We ran r2SCAN meta-GGA on RuAl (Pm3̄m) (in biaxial tension in (110), equal strains in the plane, free along its normal) (remark: run without spin, though a magnetic state lies lower at the highest stress) and found that its frequency of the softest non-translational phonon mode in a small supercell under 6% biaxial strain (negative values denote imaginary modes) is 1.71 THz. We ran r2SCAN meta-GGA on GaN (P6₃mc) (wurtzite structure, in compression along [2-1-10], other stresses relaxed) and found that its lowest phonon frequency at 10% compressive strain (small-supercell wavevectors, translational modes excluded, negative if imaginary) is 2.84 THz and its lowest phonon frequency at 14% compressive strain (small-supercell wavevectors, translational modes excluded, negative if imaginary) is 2.63 THz. We ran r2SCAN meta-GGA on MgO (Fm3̄m) (in shear on (001) along [110], other stresses relaxed) and found that its minimum phonon frequency over q-points commensurate with a small supercell at a shear strain of 21% (excluding acoustic modes at Γ, imaginary given as negative) is 4.64 THz. When W (Im-3m) (in compression along [100], other stresses relaxed) is calculated with r2SCAN meta-GGA, the lowest phonon frequency at 10% compressive strain (small-supercell wavevectors, translational modes excluded, negative if imaginary) is 2.86 THz.